{"formula": "hcp Y", "sg": "P63/mmc", "case": "at 4 GPa", "xc": "PBE", "theoretical band gap [eV]": 0.00, "experiment": "Y (α, P63/mmc) at ambient pressure: band gap 0 eV (a metal, no gap)"}
{"formula": "rutile GeO2", "sg": "No. 136", "xc": "HSE06@PBE", "theoretical band gap [eV]": 3.41, "experiment": "band gap 4.68 eV (rutile)"}
{"formula": "zinc-blende GaAs", "sg": "F-43m", "xc": "GW (G₀W₀@PBE)", "theoretical band gap [eV]": 1.22, "experiment": "band gap 1.4 eV (300 K)"}
{"formula": "C15 TaV2", "case": "(001) biaxial strain, ε = +3%", "xc": "PBEsol", "theoretical band gap [eV]": 0.00, "experiment": "unstrained TaV2 (C-15, Fd-3m): band gap 0 eV (a metal, no gap)"}
{"formula": "half-Heusler TiNiSi", "xc": "GW (G₀W₀@PBE)", "theoretical band gap [eV]": 1.13}
{"formula": "NaCl-type KI", "xc": "GW (G₀W₀@PBE)", "theoretical band gap [eV]": 6.29, "experiment": "band gap 6.3 eV (direct)"}
{"formula": "platinum silicide (Pt2Si)", "sg": "No. 139", "case": "(001) biaxial strain, ε = -1.5%", "xc": "PBEsol", "theoretical band gap [eV]": 0.00}
{"formula": "vanadium zirconium nitride (VZr2N3)", "sg": "No. 164", "xc": "LDA+SOC", "remark": "doubtful", "theoretical band gap [eV]": 0.00}
{"formula": "Hg2SSe", "sg": "P3m1", "xc": "revTPSS", "theoretical band gap [eV]": 0.00}
{"formula": "TiTaRhAl", "sg": "P4mm", "xc": "LDA+SOC", "theoretical band gap [eV]": 0.00}
{"formula": "wurtzite AlN", "sg": "P63mc", "case": "-1% biaxial strain in the (0001) plane", "xc": "PBEsol", "theoretical band gap [eV]": 4.31, "experiment": "unstrained AlN (wurtzite, P63mc): band gap 6.0 eV (300 K)"}
{"formula": "wurtzite GaN", "sg": "No. 186", "case": "8 GPa", "xc": "LDA", "theoretical band gap [eV]": 2.23, "experiment": "GaN (hexagonal, P63mc) at ambient pressure: band gap 3.36 eV (300 K)"}
{"formula": "GaInP2", "sg": "P-4m2", "xc": "MS2", "theoretical band gap [eV]": 1.41, "experiment": "Ga0.5In0.5P (alloy, F-43m): band gap 1.9 eV (298 K, direct, random alloy (disordered Ga/In))"}
{"formula": "sodium lithium bromide (Na3LiBr4)", "sg": "No. 221", "xc": "r2SCANh", "theoretical band gap [eV]": 5.79}
{"formula": "xenotime-type ScAsO4", "xc": "PBEsol", "theoretical band gap [eV]": 3.63}
{"formula": "aluminum antimonide (AlSb)", "sg": "No. 216", "case": "+3% axial strain along [001] at fixed cross-section", "xc": "PBEsol+SOC", "theoretical band gap [eV]": 0.86, "experiment": "unstrained AlSb (zincblende, F-43m): band gap 1.6 eV (0 K)"}
{"formula": "Pb3SiO8", "sg": "Immm", "xc": "revPBE+D3", "remark": "doubtful: so small a gap may close between the k-points", "theoretical band gap [eV]": 0.09}
{"formula": "intermetallic CuRh", "sg": "No. 123", "xc": "PBEsol", "theoretical band gap [eV]": 0.00}
{"formula": "barium magnesium antimonide (BaMg2Sb2)", "sg": "No. 164", "case": "3 GPa", "xc": "GW (G₀W₀@PBE)", "theoretical band gap [eV]": 1.28}
{"formula": "CuAu-ordered GaAlAs2", "sg": "No. 115", "case": "(110) biaxial strain, ε = +1.2%", "xc": "RPBE", "theoretical band gap [eV]": 0.70}
{"formula": "wurtzite BP", "case": "(0001) biaxial strain, ε = +2%", "xc": "HSE06", "theoretical band gap [eV]": 1.96, "experiment": "unstrained BP (zinc blende, F-43m): band gap 2.0 eV"}
{"formula": "ruthenium osmium silicide (Ru3OsSi4)", "sg": "No. 229", "xc": "PBEsol", "theoretical band gap [eV]": 0.00}
{"formula": "zinc-blende InP", "case": "uniaxially strained by -0.75% along [001]", "xc": "HSE06", "theoretical band gap [eV]": 1.26, "experiment": "unstrained InP (zincblende, F-43m): band gap 1.34 eV (300 K, direct)"}
{"formula": "2H-SiC", "case": "(0001) biaxial strain, ε = +2%", "xc": "GW (G₀W₀@PBE)", "theoretical band gap [eV]": 3.24, "experiment": "unstrained SiC (2H, P63mc): band gap 3.2 eV"}
{"formula": "antifluorite Li2S", "xc": "GW (G₀W₀@PBE)", "theoretical band gap [eV]": 5.00}
{"formula": "intermetallic YGa2", "sg": "No. 191", "case": "1 GPa", "xc": "r²SCAN", "theoretical band gap [eV]": 0.00, "experiment": "YGa2 (C32, P6/mmm) at ambient pressure: band gap 0 eV (a metal, no gap)"}
{"formula": "cubic HgTe", "sg": "No. 216", "case": "4 GPa", "xc": "r²SCAN", "theoretical band gap [eV]": 0.00, "experiment": "HgTe (zincblende, F-43m) at ambient pressure: band gap 0.0 eV (298 K, zero-gap, direct)"}
{"formula": "rock-salt KBr", "xc": "HSE06@PBE", "theoretical band gap [eV]": 5.62, "experiment": "band gap 7.4 eV (rock salt, mostly low-temperature values)"}
{"formula": "KCaF3 fluoroperovskite", "sg": "No. 221", "xc": "GW (G₀W₀@LDA)", "theoretical band gap [eV]": 10.20, "experiment": "KCaF3 (Pnma): band gap 10.86 eV"}
{"formula": "Ga2AlBN4", "sg": "No. 111", "xc": "rev-vdW-DF2", "theoretical band gap [eV]": 2.86}
{"formula": "thallium gallium selenide (TlGaSe2)", "sg": "No. 140", "xc": "HSE06@PBE", "theoretical band gap [eV]": 0.77, "experiment": "TlGaSe2 (C2/c): band gap 1.93 eV (indirect)"}
{"formula": "zinc-blende GaP", "case": "1.5 GPa", "xc": "HSE06@PBE", "theoretical band gap [eV]": 2.22, "experiment": "GaP (F-43m) at ambient pressure: band gap 2.26 eV (approximate)"}